At the vdW-DF2 level, CuAu-I ordered InGaAs$_{2}$ (remark: without LO-TO splitting) shows a maximum zone-center phonon frequency (no LO-TO splitting) of 205 cm^-1.

According to MACE-MPA-0+D3(BJ) (machine-learned potential), a sheet of Hf3TiS8 (+1% biaxial strain in its plane) (remark: without LO-TO splitting) has a maximum zone-center phonon frequency (no LO-TO splitting) of 345 cm^-1.